| Formula | Symmetry | Functional | Atomization energy per atom [eV/atom] | observed |
|---|---|---|---|---|
| Li2MgGeSe4 | I-4 | AFQMC | 3.497 | - |
| KSeAsS | Cc | AFQMC | 3.089 | - |
| CaMg3O4 | Cmmm | AFQMC | 5.187 | - |
| Li2RbH3 | I4/mmm | AFQMC | 2.239 | - |
| CaKCsH4 | I4mm | AFQMC | 2.249 | - |
| InAlPAs | P-4m2 | AFQMC | 3.668 | - |
| TeO2 | Fdd2 | AFQMC | 3.639 | TeO2 (P41212): cohesive energy 3.57 eV per atom (heats of formation) |
| GaCsF4 | P4/mmm | AFQMC | 4.173 | - |
| SnBe2SiP4 | I-4 | AFQMC | 4.037 | - |
| NaCl2F | P4/mmm | AFQMC | 2.586 | - |
| CaCs2H4 | I4/mmm | AFQMC | 2.266 | - |
| SiSe2 | P-3m1 | AFQMC | 3.731 | SiSe2 (phase not stated): cohesive energy 3.61 eV per atom (heats of formation) |
| KRb2CsH4 | Cmmm | AFQMC | 1.818 | - |
| AlPS2TeSe | P1 | AFQMC | 3.485 | - |
| PbSeS | Pmn21 | AFQMC | 3.279 | - |
| BaSbAsO6 | P312 | AFQMC | 4.694 | - |
| LiHIBr | Cm | AFQMC | 2.557 | - |
| SnKH | P21/m | AFQMC | 2.447 | - |
| AlP (aluminum phosphide) | P42/mnm | AFQMC | 4.236 | AlP (F-43m): cohesive energy 4.26 eV per atom |
| AlMgPSe | R3m | AFQMC | 3.871 | - |
| chalcopyrite NaPN2 | I-42d | AFQMC | 4.346 | - |
| LiF2H | P63/mmc | AFQMC | 3.914 | - |
| InHS | P-1 | AFQMC | 3.082 | - |
| AgAlTe2 (silver aluminum telluride) | R-3m | AFQMC | 3.088 | - |